Calculated properties

DFT-PBEsol predicts that Te_{S} (site 2 of 3) in Cu2MnSiS4 [Pmn21, no. 31] (1/16 substitution) has an energy of substitution of 1.47 eV. DFT-r2SCAN predicts that Pb_{Si} (site 5 of 8) in Si8Ge3Sn5 [P1, no. 1] (1/16 substitution) has an energy of substitution of 0.83 eV. DFT-r2SCAN predicts that Sb substituting for As in Tl2CuAsO4 [P21] (1 in 4) (remark: doubtful: two programs disagree under PBEsol) has an energy of substitution of 1.03 eV. MACE-MPA-0 (machine-learned potential) gives Ti_{Hf} in MgHf2Ni9 intermetallic [P4/mmm, no. 123] (1/8 substitution) an energy of substitution of 0.27 eV. DFT (LDA) predicts that Pb substituting for Al in Ag3Al [C2/m] (1 in 8) (remark: doubtful: it includes the strain energy of another functional's geometry) has an energy of substitution of 1.20 eV. r2SCAN+SOC gives Cd_{Mg} in MgAu5Ag2 intermetallic [C2/m, no. 12] (1/4 substitution) (remark: doubtful: it includes the strain energy of another functional's geometry) an energy of substitution of 1.08 eV. PET-OMat-S (machine-learned potential) gives Zr substituting for Ti in Ti2InN [P63/mmc] (1 in 16) an energy of substitution of 0.20 eV. r2SCAN+SOC predicts that Ag_{Mg} in MgPtCu4 intermetallic [F-43m, no. 216] (1/4 substitution) has an energy of substitution of 1.19 eV. DFT-HSE06 gives Mg_{Sr} in BaSrPtZn intermetallic [R3m, no. 160] (1/7 substitution) an energy of substitution of 0.70 eV. DFT-HSE06 gives F_{O} in hafnium zirconium oxide HfZr3O [R-3m, no. 166] (1/7 substitution) an energy of substitution of 2.03 eV. PET-OMat-S (machine-learned potential) gives Cd_{In} (11-fold site) in Y2In3 intermetallic [Fdd2, no. 43] (1/18 substitution) an energy of substitution of 0.33 eV. MACE-MPA-0 (machine-learned potential) gives Rb_{Ba} in barium copper nitride Ba2CuN2 [I4/mmm, no. 139] (1/10 substitution) an energy of substitution of 2.32 eV. DFT-HSE06 gives Pt_{Ir} in RhIrB2O6 [R-3, no. 148] (1/4 substitution) (remark: doubtful: it includes the strain energy of another functional's geometry) an energy of substitution of 2.10 eV. DFT-PBEsol gives Bi substituting for Se (site 3 of 7) in Cd5Zn2Se7 [R3m] (1 in 21) (remark: doubtful: this method may have relaxed the cell to another structure than the given one) an energy of substitution of 2.42 eV. optB88-vdW gives S_{Se} (site 1 of 2) in Sc3SbSe2 [C2/c, no. 15] (1/12 substitution) (remark: doubtful: it includes the strain energy of another functional's geometry) an energy of substitution of -0.82 eV. DFT-PBEsol predicts that Hg substituting for Al in GaAlSb2 [I-42d] (1 in 10) has an energy of substitution of 0.80 eV. MACE-MPA-0 (machine-learned potential) predicts that Zn_{Au} in LaAuCuGa2 intermetallic [Cmme, no. 67] (1/6 substitution) has an energy of substitution of 0.26 eV. mBEEF gives In_{Sn} in ZrSnS3Se [Pmn21, no. 31] (1/4 substitution) (remark: doubtful: it includes the strain energy of another functional's geometry) an energy of substitution of 0.60 eV. r2SCAN+D3(BJ)-ATM predicts that Be_{Si} in Cu2HgSiS4 [Pmn21, no. 31] (1/4 substitution) has an energy of substitution of 0.43 eV. WC gives Te_{I} in CsH2I [Pmmn, no. 59] (1/8 substitution) (remark: doubtful: it includes the strain energy of another functional's geometry) an energy of substitution of 3.09 eV. DFT-HSE06 predicts that Cl_{O} in barium lanthanum ruthenium oxide Ba2LaRuO6 [R-3, no. 148] (1/18 substitution) (remark: not the ground state; doubtful: it includes the strain energy of another functional's geometry) has an energy of substitution of 1.40 eV. r2SCAN+rVV10 gives Sn substituting for Pb (site 2 of 7) in Pb7S3Se3Te [Cm] (1 in 21) an energy of substitution of 0.52 eV. r2SCAN+SOC gives W_{V} (13-fold site) in V3Pd2 intermetallic [I4/mmm, no. 139] (1/15 substitution) (remark: doubtful: it includes the strain energy of another functional's geometry) an energy of substitution of 0.60 eV. DFT-HSE06 gives Sn_{Al} in scandium rhodium aluminum silicide Sc3RhAl3Si2 [P-62m, no. 189] (1/9 substitution) an energy of substitution of 1.14 eV. MACE-MPA-0 (machine-learned potential) predicts that Li_{Co} in beta-cobalt monoaluminide (1/16 substitution) has an energy of substitution of 1.08 eV. DFT-HSE06 gives Ge_{Al} in johachidolite (CaAlB3O7) (1/4 substitution) an energy of substitution of 6.68 eV. DFT-PBEsol predicts that Al_{Ni} (8-fold site) in nickel silicide Ni5Si3 [P63/mcm, no. 193] (1/20 substitution) has an energy of substitution of 1.57 eV. r2SCAN+rVV10 gives Hg_{Al} in silver thioaluminate [P3m1, no. 156] (1/9 substitution) an energy of substitution of 4.08 eV. DFT (LDA) gives Al substituting for Hg in HgPo [P3121] (1 in 12) (remark: doubtful) an energy of substitution of -0.11 eV. DFT-r2SCAN predicts that Si_{Sn} in chalcopyrite zinc tin diphosphide [I-42d, no. 122] (1/8 substitution) has an energy of substitution of -0.29 eV. r2SCAN+rVV10 gives Br_{Te} (site 2 of 3) in Pb2SeTe [Pm, no. 6] (1/6 substitution) (remark: doubtful) an energy of substitution of -0.67 eV. DFT-HSE06 predicts that Cd_{Mg} in CaMg2Au2 intermetallic [I4/mmm, no. 139] (1/10 substitution) has an energy of substitution of 0.25 eV.